Computed values

| Crystal | Space group | Theory | Result |
|---|---|---|---|
| Cl2F2HgTl2 | I4/mmm, no. 139 | r2SCAN+rVV10 | hole mass (in the ab plane) 1.6 m_e; hole mass (along c) 1.4 m_e |
| CrMn2O6Ta | R3, no. 146 | r2SCAN+U | hole mass (in the ab plane) 5.7 m_e; hole mass (along c) 50 m_e |
| Cd2F7Li2Rb | I4/mmm, no. 139 | r²SCAN | hole mass (in the ab plane) 0.71 m_e |
| F7Ti2Tl | Cmmm, no. 65 | r2SCAN+U | hole mass (along c) 11 m_e; hole mass (along b) 34 m_e |
| AlBeH5 | P21, no. 4 | r²SCAN | hole mass (normal to the bc plane) 0.81 m_e; hole mass (along b) 1.4 m_e; hole mass (along c) 14 m_e |
| Ba2Cl8KMn | P-1, no. 2 | r2SCAN+U+rVV10 | hole mass (at 16° from [1−10]) 2.0 m_e; hole mass (at 7° from the normal to the ab plane) 4.3 m_e; hole mass (at 23° from a) 6.1 m_e |
| C5H4O4N2 | P21, no. 4 | r2SCAN+rVV10 | hole mass (at 4° from [10−1]) 3.0 m_e; hole mass (along b) 8.9 m_e; hole mass (at 26° from the normal to the bc plane) 17 m_e |
| BaO14Sr4U3 | Cmce, no. 64 | r²SCAN | hole mass (along b) 2.4 m_e; hole mass (along a) 4.7 m_e; hole mass (along c) 7.0 m_e |
| Br8Ge3Li2 | C2/m, no. 12 | r2SCAN+rVV10 | hole mass (at 8° from the normal to the bc plane) 0.76 m_e; hole mass (at 8° from c) 1.5 m_e; hole mass (along b) 2.5 m_e |
| MnO5Sr2Y | Cmc21, no. 36 | r2SCAN+U | hole mass (along c) 2.7 m_e; hole mass (along a) 5.2 m_e; hole mass (along b) 29 m_e |
| Na3NiO6Sc2 | C2/m, no. 12 | r2SCAN+U | hole mass (at 3° from a) 6.0 m_e; hole mass (along b) 19 m_e; hole mass (at 3° from the normal to the ab plane) 25 m_e |
| C11H15NO7S2V | P-1, no. 2 | r2SCAN+rVV10 | hole mass (along a) 13 m_e |